DFT results

| crystal | symmetry | theory | computed largest spacing between adjacent energy levels near the Fermi level [eV] | computed HOMO-LUMO gap [eV] |
|---|---|---|---|---|
| InAl5P6 | C222, No. 21 | LAK | 2.365 | 2.365 |